First-principles data

1. Hf<sub>3</sub>S<sub>5</sub>Se, atomically thin sheet: rev-vdW-DF2 reciprocal of the direction-averaged inverse hole effective mass 0.253 m₀